Compound; Space group; System; Method; Result
Hf7Ti2Tl6; P-3c1, #165; -; r2SCAN meta-GGA; formation energy 0.14 eV per atom
TlLuSe2; R-3m; -; HSE06+D3; calculated band gap 1.41 eV
YScAl; Pnma, #62; -; r2SCAN meta-GGA; "shear modulus 37 GPa; Young's modulus 92 GPa"
NbNi2Te2; Pnma, #62; -; r2SCAN+rVV10; bulk modulus 53 GPa
ScAlTeO6; P42nm, #102; (110) facet; r2SCAN+rVV10; "semilocal ionisation energy 8.11 eV; semilocal electron affinity 4.94 eV"
NaZn2Ta2F15; R-3c, #167; -; r2SCAN meta-GGA; "shear modulus 11 GPa; Young's modulus 28 GPa"
Hg4(HF)(OH)4F4; P21, #4; -; G₀W₀@r2SCAN; calculated band gap by G0W0 4.07 eV
Y4InN3; P63/mmc, #194; (21-30) facet; r2SCAN meta-GGA; work function 2.50 eV